crystal	symmetry	system	functional	remark	result
BaZnO2	P3121	Li on Zn's site, in the growth that favours it most	r2SCAN with HSE06 band edges	-	formation energy (charge +1, Fermi level at VBM) 1.09 eV; formation energy (charge 0, Fermi level at VBM) 1.09 eV; formation energy (charge -1, Fermi level at VBM) 1.91 eV
CaY2O4	Cmcm	Cl(O) defect, site 8f at 0 0.27 0.61, in the growth that favours it most	r2SCAN with HSE06 band edges	further charges may be stable	ΔH_f (E_F = E_VBM + E_g/2) -0.57 eV
Sr4Sn3O10	I4/mmm	(001) face, O-terminated, with Sr beneath, from the bulk band edges	DFT-r2SCAN	-	valence band maximum below the vacuum level 4.7 eV
TlPt2Se3	P-3m1	N on Se's site, in the growth that favours it most	r2SCAN with HSE06 band edges	-	formation energy (charge +1, Fermi level at VBM) 3.38 eV; formation energy (charge 0, Fermi level at VBM) 3.27 eV; formation energy (charge -1, Fermi level at VBM) 4.07 eV
zircon-type ZrSiO4	-	Cl(O) defect	r2SCAN with HSE06 band edges	-	luminescence band width at 300 K for capture of a hole by the defect with charge -1 0.89 eV
zirconium(IV) oxide	P42/nmc	(100) face, terminated by a half layer of ZrO2, with ZrO2 beneath, from the bulk band edges	DFT-r2SCAN	-	valence band maximum below the vacuum level 6.6 eV
Cs2PtH6	Fm-3m	(111) face, Cs-terminated, with 3 H beneath, from the bulk band edges	DFT-r2SCAN	-	valence band maximum below the vacuum level 5.1 eV
ZnAu2F8	P21/c	(011) surface, ending in F over F, Au, F and F, from the bulk band edges	DFT-r2SCAN	-	CBM depth below vacuum 7.3 eV